DFT results

Crystal  Space group  Case  Theory  Remark  Result
gas-phase reaction ZnH(NEt2) → ZnH2 + EtN=CHMe  -  -  ωB97M(2)//PBE0-D3(BJ)  not checked against measurements  one-step activation enthalpy at 298 K 168.7 kJ/mol
hydroxylated monoclinic ZrO2(-111), with 4.5 bridging OH per nm²  -  reaction O-H* + HfCl4 → O-HfCl3* + HCl at a full inhibitor layer of butylphosphonic acid (bound by BuPO3H2 + OH* → PC4H10O3* + H2O; 4.5 per nm²), less one molecule per cell,, 1.33 nm² cell  optB88-vdW//r²SCAN+rVV10  not checked against measurements; other bonds change too; the reference layer relaxed to a lower form; the separated products may be too high  energy of the separated products relative to the separated reactants -0.06 eV
C36 NbZn₂  P6₃/mmc, no. 194  at the r2SCAN equilibrium geometry  r²SCAN + SOC  -  ρ₀λ product along a (constant mean free path approximation) 31.8 ×10⁻¹⁶ Ω m²; (ρ₀λ)_c, constant mean free path 30.2 ×10⁻¹⁶ Ω m²; constant-mean-free-path ρλ (harmonic mean over the three principal axes) 31.2 ×10⁻¹⁶ Ω m²
the reaction TiF4* + AlH3* → AlH3F* + TiF3* on Al-terminated γ-TiAl(110)  -  -  optB88-vdW//rev-vdW-DF2  the same calculation in rev-vdW-DF2 missed its lab check  Ea relative to separately adsorbed reactants 0.64 eV
zinc-blende GeSi  F-43m  Zr on Si's site  HSE  -  shortest Zr–Ge separation, defect charge 0 2.54 Å; zirconium displacement from the lattice site in the 0 charge state 1.06 Å
free-standing (111) slab of polar orthorhombic (Pca21) Hf₀.₅Zr₀.₅O₂ with 5 cation layers  -  polar c axis, alternating Hf and Zr planes, under +3% biaxial strain, clean surfaces  r²SCAN on r²SCAN+rVV10 geometries  not checked against measurements  energy of the equally strained parent crystal relative to the unstrained bulk monoclinic (P21/c) phase 104.6 meV per cation; vacuum level step across the film (positive-polarization side minus negative-polarization side) -0.53 eV
dissociative electron capture by gaseous MoSF₂ to give MoSF⁻ and atomic fluorine  -  -  CCSD(T)//ωB97X-D3(BJ)  not checked against measurements; some of this molecule's thresholds have a large triples correction; a ground state's spin is unsure  thermodynamic threshold (T = 0 K) 3.67 eV
H interstitial in 1:2:1 (In:Ga:Zn) amorphous In-Ga-Zn oxide  -  realization no. 3 of the 171-atom cell  HSE  a learned potential made the glass; not checked against measurements; the RPA puts such levels lower in energy  depth of the (+1/-1) level below the conduction band edge with each charge state at its most stable site and only the hydride counted at -1 -0.74 eV; +1/-1 transition level depth below the conduction band edge, from the global-minimum site of each charge state -0.62 eV
silicon-I  -  germanium–sulfur defect pair (Ge_Si–S_Si), charge +2, atom: S with 3 Si at 2.39 to 2.40 Å and 1 Ge at 2.59 Å, part of the defect  r²SCAN ΔSCF  such values missed their lab check, which had only other elements; one k-point can split like atoms by about 0.3 eV  initial-state S 2p binding-energy shift with respect to the S_Si defect with charge 0 1.16 eV
C diffusion along the Σ5 (210)[001] symmetric tilt grain boundary in bcc Nb  -  -  r²SCAN  this method missed its lab check  relative energy of substitutional C, referenced to the most stable C state there 1.29 eV; energy of interstitial C above the most favourable C configuration there 0.00 eV
RhCl(PF₃)₂ on Rh(111) with 5.1 preadsorbed C₂H₅ per nm²  -  periodic surface cell of 1.57 square nanometres  r²SCAN+rVV10//rev-vdW-DF2  the same calculation in rev-vdW-DF2 missed its lab check on clean surfaces; the slab's lower magnetic state isn't used  ΔE_ads (negative for stable adsorption) -2.24 eV
reaction Ru(C6H6)(chd)* → Ru(chd)* + C6H6* on Ru(0001) precovered with 10.1 H per nm²  -  1.59 nm² cell, chd: 1,3-cyclohexadiene  RPBE//rev-vdW-DF2  the search may have missed a lower arrangement of the layer; the path may rise further; any barrier to entering the layer is left out; only an estimate, as no saddle converged  ETS relative to the gas-phase reactant 1.60 eV
titanium trialuminide (Al₃Ti)  I4/mmm, no. 139  substitutional ruthenium impurity at the aluminum site (Ru_Al), Al site, Wyckoff position 4d, Al3Ti-type (D0_22)  RPBE  not checked against measurements  defect formation energy relative to the lowest-energy Ru site at the Al-rich limit where a native defect becomes spontaneous 2.31 eV; defect formation energy relative to the lowest-energy Ru site at the Ti-rich limit where a native defect becomes spontaneous 0.00 eV; formation energy above that of the most favorable Ru site, for chemical potentials at the middle of their allowed range 1.11 eV
gas-phase dissociative ionization e⁻ + BMeEt → BMe + C2H5⁺ + 2 e⁻  -  -  B2GP-PLYP-D3(BJ)//ωB97X-D3(BJ)  not checked against measurements  thermodynamic threshold (T = 0 K) 11.17 eV
gaseous AlH2(OMe)⁺  -  doublet, cation of: dihydrido(methoxo)aluminium  ωB97X-D3(BJ)  -  Al Hirshfeld charge 0.77 e; net Hirshfeld charge on each monatomic H ligand of the central Al -0.08 e; Hirshfeld fragment charge of CH3O 0.39 e; Al Hirshfeld spin population 0.02; Hirshfeld spin on each terminal H bound directly to the central Al 0.04; integrated spin density on the MeO moiety (Hirshfeld partitioning) 0.90
interstitial O near the a-Al₂O₃/a-InGa₃Zn₂O₈ interface  -  on the a-Al₂O₃ side, 2.9 Å from interface 2, bonds to Al: 4 at charge +2, 3 at charge -2  HSE  one site in one model; the glass itself may hold the carrier; this method missed its lab check  defect level (0/-2) above EV of a-InGa₃Zn₂O₈ 1.98 eV; trap level (0/-2) below EC of a-InGa₃Zn₂O₈ 0.89 eV; defect level (0/-2) above EV of a-Al₂O₃ 1.65 eV; trap level (0/-2) below EC of a-Al₂O₃ 3.79 eV